PBEsol predicts that Cu₂BeGeTe₂Se₂ (C2) has a formation energy per atom of -0.22 eV/atom.
r²SCAN predicts that RuPt2 (P-3m1) has a formation energy per atom of 0.03 eV/atom.
optB86b-vdW gives Ga₃BN₂P₂ (Pm) (remark: doubtful: it includes the strain energy of another functional's geometry) a formation energy per atom of -0.34 eV/atom.
RPA@r2SCAN gives YPt2Zn (I4/mmm) a formation energy per atom of -0.91 eV/atom.
r2SCAN+D3(BJ) gives gamma′-gallium selenide a formation energy per atom of -0.68 eV/atom. As measured, GaSe (phase not stated) has a formation enthalpy of -38.5 kcal/mol (298 K).
r2SCAN-L predicts that Hf2MnRh (P4/mmm) has a formation energy per atom of -0.60 eV/atom.
HSE06 gives MgSrSb (I4/mmm) a formation energy per atom of -0.84 eV/atom.
PBEsol gives CdCa₂Sr (P4mm) a formation energy per atom of -0.16 eV/atom.